lone Ru adatom on the Ir-alloyed W(110) surface, with Ir in 25% of top-layer sites by transition-state theory on PBEsol with r2SCAN+rVV10's prefactor (remark: not checked against measurements; the added element's arrangement is assumed) => k_hop per path along the easiest direction (T = 25 °C) 1.2e-05 s⁻¹, k_hop per path along the easiest direction (T = 100 °C) 0.033 s⁻¹, k_hop per path along the easiest direction (T = 250 °C) 290 s⁻¹, k_hop per path along the easiest direction (T = 400 °C) 44000 s⁻¹
bare Cu(100) surface, ordered monolayer of the thiol C6H6S (R-SH → RS* + ½ H2, R = phenyl), molecules packed at 3.94 per nm², 2 to a cell by rev-vdW-DF2 (remark: this kind of calculation missed its lab check; without the metal adatoms that real thiolates bind; such changes were mostly too negative) => ΔWF upon coating -1.46 eV
antipolar orthorhombic (Pbca) HfO2 doped with 3.12 cat.% Sr, charge-compensated by oxygen vacancies on 1.56% of the O sites, in-plane cell vectors of the polar phase's (001) plane scaled by -2% biaxial strain, own orientation of lowest energy, one special quasi-random Hf31SrO63 cell by HSE06 on r2SCAN+rVV10 geometries (remark: not checked against measurements) => calculated band gap E_g (counting any defect levels) 5.9 eV
rutile TiO2 with 1 Zr for Ti in 8 formula units, (001) film at +2% biaxial strain, space group C2, the ideal rutile cell's axes a ≤ b by DFT (LDA) (remark: not checked against measurements; functionals disagree on how polar it is; the cell is polar, so this may be a frozen ferroelectric's response; undoped rutile TiO2 comes out much too soft; includes local shifts around the defects) => point-charge polarization with formal ionic charges 3.0 μC cm⁻²
chlorine-passivated Si0.5Ge0.5(100)-2×1 surface with a single Cl bonded to every dimer atom, etch step (*Ge)(*Si)(*SiCl)GeCl + HCl(g) → (*Ge)(*Si)GeCl2 + *SiHCl (HCl breaking the Ge-Si dimer bond), at the Ge that starts bonded to Cl at 2.16, Si at 2.41, Si at 2.47 and Ge at 2.44 Å, whose 2.47 Å bond breaks, 1.22 nm² cell by r2SCAN+rVV10 (remark: not checked against measurements; one random arrangement of the alloy) => binding energy of the reactant to the surface (negative if bound) -0.17 eV, energy of the product state with respect to the non-interacting reactants 0.08 eV
Mo-on-Mo(110) thermal ALD with Zn(C2H5)2 dosed after Mo((CH3)3CN)2(N(CH3)2)2, doses: 10 Pa for 2 s then 100 Pa for 10 s, with 5 s purges by a mean-field microkinetic model on RPBE//rev-vdW-DF2 (worse than guessing on published processes) (remark: this model missed its lab check; the model has no sink for the precursor's carbon, so any that stays limits growth; no growth of Mo, with solid C favoured; that may be false, as this functional puts deposition too far uphill) => net Mo loading per cycle at T = 100 °C 0.00 atoms/nm², net Mo loading per cycle at T = 200 °C 0.00 atoms/nm², net Mo loading per cycle at T = 300 °C 0.00 atoms/nm², net Mo loading per cycle at T = 400 °C 0.00 atoms/nm²
wurtzite beryllia (P63mc), carbon substitutional on oxygen (C_O) by DFT-HSE06 (remark: this charge state isn't settled) => minimum C–Be interatomic distance in charge state -2 1.65 Å, off-centre displacement of the C atom at charge -2 0.12 Å
silicon, platinum–fluorine defect pair (Pt_Si–F_i), charge 0, spin 1/2, about Cs symmetry, nucleus: Si with 4 Si at 2.35 to 2.37 Å, 3.81 Å from the atom with the most spin, mean of 2 alike by PBEsol on HSE06 geometries (remark: not a gapped ground state in this method; sensitive to the k-mesh; the isotropic part lacks core polarization) => isotropic part of the ²⁹Si hyperfine tensor -19.6 MHz, A_dip(²⁹Si) (A∥ = A_iso + 2A_dip) -2.26 MHz
zinc blende Ga0.75Sc0.25N with Y on 16.7% of the cation sites, stress-free, one quasi-random Ga28Sc12Y8N48 cell by HSE06 on r2SCAN+rVV10 geometries (remark: this method missed its lab check) => calculated band gap E_g (counting any defect levels) 3.3 eV
Si2H6 adsorbate on a bare germanium (100) substrate, p(2×2) buckled-dimer surface, coverage 0.78 per nm², reacted: split into 2 × SiH3 (on Ge), 1 Si-Si bond opened by r2SCAN+rVV10 (remark: this method missed its lab check; other products may be lower) => reactive adsorption energy from the gas (negative if exothermic) -1.98 eV
BH/Ru(10-15), surface cell area 1.35 nm² by rev-vdW-DF2 (remark: lies above a mixture of thinner and denser layers in rev-vdW-DF2) => E_f per adsorbate at 8.9 nm⁻² (average, referenced to BH3(g) and H2(g)) -2.00 eV
MoF5 + HI → MoF4I + HF (gas-phase protonolysis) by PW6B95-D3(BJ)//ωB97X-D3(BJ) (remark: the same calculation in ωB97M-V missed its lab check on transition metals' reaction enthalpies) => enthalpy of reaction at 298 K -14.4 kJ/mol
H interstitial in amorphous In-Ga-Zn-O (In:Ga:Zn = 1:3:6), H bound to a pair of Zn atoms at distances of 1.70 and 1.70 Å, q = 0, no O closer to H than the one at 2.38 Å by DFT-r2SCAN (remark: a learned potential made the glass) => Q_B(H) -0.33 e
electron attachment to an isolated C3H6 molecule with dissociation into neutral C2H3 and the CH3⁻ anion, parent molecule: propene by r2SCAN-D4//ωB97X-D3(BJ) (remark: not checked against measurements) => thermochemical reaction threshold ΔE(0 K) 4.08 eV
Se-doped InP (F-43m, 3.1×10²⁰ cm⁻³, 1.56% of P sites substituted), host at its undoped r2SCAN+rVV10 lattice constants, with regularly spaced neutral dopants by DFT-r2SCAN (remark: not checked against measurements) => shift of the Fermi level relative to the conduction band edge due to spin-orbit coupling (rigid-band undoped host, same electron count) -0.002 eV
gas-phase reaction Zn(iBu)Cl → ZnHCl + Me2C=CH2 by transition-state theory on r2SCAN-D4//PBE0-D3(BJ) (remark: not checked against measurements) => lg(k∞/s⁻¹) at T = 200 °C -7.4, lg(k∞/s⁻¹) at T = 300 °C -3.8, lg(k∞/s⁻¹) at T = 400 °C -1.2
gas-phase reaction CH3CHCH2 → CH2CHCH2 + H by a collision-limit estimate on ωB97M-V//PBE0-D3(BJ) with Lindemann falloff (remark: not checked against measurements) => log k upper limit (base 10, k in s⁻¹) at 300 °C and 100 Pa N2 -16.9
a-InGaZnO4 cooled at a rate of 3 × 10¹² K/s, O atom (bonded to 2 In and 2 Ga at 1.85 to 2.52 Å), no defects, quench #4 by DFT-r2SCAN (remark: such values missed their lab check; a learned potential made the glass; the sign means little, as η is near 1) => C_Q(¹⁷O) -2.10 MHz, asymmetry parameter η of the electric field gradient tensor 0.99
aqueous half-reaction [Co(C4H4O6)(H2O)4]⁺ + e⁻ ⇌ [Co(C4H4O6)(H2O)3] + H2O, ligand, in any protonation state: L-tartrate by PBE0-D3(BJ)/SMD//B3LYP-D4 with no outer waters and a literature proton hydration energy (remark: the same calculation in ωB97M-V/SMD missed its lab check; the method's mean absolute error on like measurements is 0.38 V) => standard potential E° vs. SHE 1.87 V
β-Si3N4 (0001) facet functionalized with NH2 at 6.0/nm² and NH at 6.0/nm², C atom (in C8H8O2Ru; bonded to 2 H and 2 C; one of 2 alike) of the adsorbed product of the step Ru(chd)(CO)3 → Ru(chd)(CO)2* + CO (chd = 1,3-cyclohexadiene), θ = 0.67 nm⁻² by HSE06 ΔSCF on r2SCAN+rVV10 geometries (remark: not checked against measurements; the product may have lower forms) => core-level C 1s binding-energy shift (relative to C bonded to 2 H and 2 C in gaseous Ru(chd)(CO)3) -1.88 eV
sapphire (aluminum oxide), carbon substitutional on aluminum (C_Al), charge +2, spin 1/2, about C1 symmetry, nucleus: C with 3 O at 1.29 to 1.30 Å, part of the defect, 2.85 Å from the atom with the most spin by DFT-HSE06 => principal ¹³C hyperfine coupling constant of smallest magnitude -0.87 MHz, intermediate-magnitude principal value of the ¹³C hyperfine tensor -0.93 MHz, largest-magnitude principal component of the carbon-13 HFC tensor 1.51 MHz, core-polarization contribution to the ¹³C isotropic hyperfine coupling constant -0.08 MHz
a-SiO2 (4.1 OH/nm²), reaction O-[C4H12NSi]* + MoOCl4 → O-MoCl4(O[C4H12NSi])* at a full inhibitor layer of bis(dimethylamino)dimethylsilane (bound by SiMe2(NMe2)2 + H* → SiC4H12N* + C2H7N; 2.1 per nm²), 1.45 nm² supercell by r2SCAN+rVV10 (remark: not checked against measurements; one patch of a glass that a learned potential made; the slab has a lower form) => E_TS relative to the separated reactants 1.20 eV, reaction energy from the separated reactants to the adsorbed products -0.03 eV
clean GaN(0001)-(2×2) surface with Ga adatoms, reaction Al(CH3)3(g) → Al(CH3)2* + CH3* (dissociative adsorption; Al(CH3)2 goes to the Ga rest atom and CH3 to the Ga adatom) at an adatom and the nearest rest atom (bare Ga and bare Ga), 1.05 nm² surface cell by r2SCAN+rVV10 (remark: this method missed its lab check on barriers; a higher saddle may lie on the way; the saddle covers only a later part of the step) => activation energy relative to the initial point of the path 0.04 eV, E_TS relative to separated reactants -1.75 eV, ΔE‡_rev 0.29 eV, energetic span of the reaction path (largest rise from any state to a later one) 0.04 eV
the product complex of the gas-phase ligand exchange Al(CH3CH(CH3)O)(CH3)2 + AlCl3 → Al(CH3CH(CH3)O)(CH3)Cl + Al(CH3)Cl2, singlet by r2SCAN-D4//ωB97X-D3(BJ) (remark: not checked against measurements) => ΔH_298 with respect to the isolated reactants -239.4 kJ/mol